Computed values

Formula, System, Theory, Remark, Segregation energy from a substitutional site in bulk CuAl2 (negative if bound) [eV]
Ta in place of Al at the Σ = 5 (310) symmetric tilt grain boundary (tilt axis [001]) in θ-CuAl2, "substituting for Al 2.3 Å from the boundary plane, one solute atom per 0.91 nm²", r2SCAN meta-GGA, not checked against measurements, -0.01
Ru_Al at the Al-terminated θ-CuAl2(001)/O-terminated α-quartz SiO2(0001) coincidence interface, "substituting on the most open Al site, one solute atom per 1.08 nm², matched at 3:5 surface cells, rotated by 15°, SiO2 strained by 3.5% and -0.4%", r2SCAN meta-GGA, "not checked against measurements; an idealized interface, with no sites tried inside the SiO2; the partner has distorted; a lower, rearranged form isn't counted; may depend strongly on the coverage", 0.26